Computed values

r2SCAN+rVV10 gives a substrate-free Hf0.5Zr0.5O2 film 8 cation layers thick, cut parallel to the (-111) plane of the monoclinic P21/c crystal (Hf and Zr on alternating planes, each surface covered with 4 H2O per 44 Å² cell) (remark: not checked against measurements; some molecules are loosely bound and turn easily; sensitive to the arrangement of H) an avg. cation Bader charge, cation layer no. 7 from higher-vacuum-level surface of 2.67 e and an avg. cation Bader charge, cation layer no. 8 from higher-vacuum-level surface of 2.67 e.
r2SCAN+rVV10 predicts that a freestanding (101)-oriented HfO2 thin film 8 cation layers thick, cut from the ferroelectric orthorhombic Pca2_1 phase (polar c axis, 36 Å² surface cell with 1 H2O adsorbed per face and 1 H⁺ moved from the P+ face to the P− face) (remark: not checked against measurements) has a ⟨q_Bader⟩ of cations in cation layer 7 (numbered from the surface that P points to) of 2.67 e and a ⟨q_Bader⟩ of cations in cation layer 8 (numbered from the surface that P points to) of 2.63 e.
r2SCAN+rVV10 gives an unsupported (0001) nanosheet of 10 cation layers taken from the wurtzite polymorph of GaN (P6_3mc) (2×2 slab model with a 35 Å² cross section, F⁻/H⁺ added to the positive/negative side, 3 per side) (remark: not checked against measurements) a ⟨q_Bader⟩ of cations in cation layer 7 (numbered from the surface that P points to) of 1.62 e, a ⟨q_Bader⟩ of cations in cation layer 8 (numbered from the surface that P points to) of 1.62 e, a ⟨q_Bader⟩ of cations in cation layer 9 (numbered from the surface that P points to) of 1.62 e and a ⟨q_Bader⟩ of cations in cation layer 10 (numbered from the surface that P points to) of 1.63 e.